DFT results

hexagonal UPdSn (space group #191) / DFT-r2SCAN / near-Fermi-level density of states (DOS, window half-width ≈ 0.2 eV): 0.943 states/eV per atom / Hill shear modulus: 52.51 GPa / aggregate Young's modulus Y (VRH): 137.2 GPa / relative energy E_rel (reference: P63/mmc structure): 277.9 meV per atom / VRH Poisson's ratio: 0.307 / longitudinal wave velocity of the polycrystalline aggregate: 3.885 km s⁻¹
cubic Rb₃TaS₄ (space group #217), with the lattice vectors of Rb₃TaSe₄ / SCAN / hole effective mass (harmonic mean over directions): 1.815 m_0